* atomic H adsorbed on Mo(110) precovered with 2.3 PhEt per nm², 1.75 nm² cell, PhEt: ethylbenzene: rev-vdW-DF2 d_min(H–Mo), adsorbate H to surface Mo 1.92 Å